First-principles data

DFT-r2SCAN run on Zn-doped InAlP₂ (P-4m2, 6.25% of In sites substituted, 6.8×10²⁰ cm⁻³), ordered alloy, periodic array of neutral dopants, at the undoped r2SCAN lattice (remark: the same calculation in HSE06 missed its lab check) finished: Δm*_opt/m*_opt due to SOC (undoped host, rigid bands, same p) = 3 %
DFT-r2SCAN run on GaN (P63mc) with Hf on 1.39% of the Ga sites (6.1×10²⁰ cm⁻³), periodic array of neutral dopants, at the undoped r2SCAN lattice (remark: the same calculation in HSE06 missed its lab check) finished: relative SOC correction to m_opt for the undoped host with rigid bands at the same electron concentration n = 0.0 %
DFT-r2SCAN run on crystalline germanium (Fd-3m) with 6.8×10²⁰ cm⁻³ of cadmium impurities occupying 1.56% of the lattice sites, periodic array of neutral dopants, at the undoped r2SCAN lattice, conduction band edge taken at L (remark: the same calculation in HSE06 missed its lab check) finished: Δm*_opt/m*_opt due to SOC (undoped host, rigid bands, same p) = 9 %
DFT-r2SCAN run on bulk BP (F-43m) in which Te substitutes for 3.12% of the P (N_Te = 1.3×10²¹ cm⁻³), periodic array of neutral dopants, at the undoped r2SCAN lattice (remark: the same calculation in HSE06 missed its lab check) finished: relative SOC correction to m_opt for the undoped host with rigid bands at the same electron concentration n = 0.0 %
DFT-r2SCAN run on bulk SiGe (F-43m) in which Mg substitutes for 6.25% of the Ge (N_Mg = 1.5×10²¹ cm⁻³), ordered alloy, periodic array of neutral dopants, at the undoped r2SCAN lattice (remark: the same calculation in HSE06 missed its lab check) finished: Δm*_opt/m*_opt due to SOC (undoped host, rigid bands, same p) = 3 %
r²SCAN on r²SCAN+rVV10 geometries run on Br-doped 2H-WSe₂ (P63/mmc) with 1% of Se sites substituted (3.2×10²⁰ cm⁻³), bulk layered crystal, periodic array of neutral dopants, at the undoped r2SCAN+rVV10 lattice (remark: the same calculation in HSE06 missed its lab check) finished: relative SOC correction to m_opt for the undoped host with rigid bands at the same electron concentration n = 3 %
DFT-r2SCAN run on Se-doped InAlP₂ (P4̅m2), 6.25% Se_P, 1.4×10²¹ cm⁻³, ordered alloy, periodic array of neutral dopants, at the undoped r2SCAN lattice (remark: the same calculation in HSE06 missed its lab check) finished: relative SOC correction to m_opt for the undoped host with rigid bands at the same electron concentration n = 1 %
DFT-r2SCAN run on F-43m BAs containing 5.7×10²⁰ cm⁻³ of Mg_B defects (1.56% of B sites), periodic array of neutral dopants, at the undoped r2SCAN lattice (remark: the same calculation in HSE06 missed its lab check) finished: Δm*_opt/m*_opt due to SOC (undoped host, rigid bands, same p) = 14 %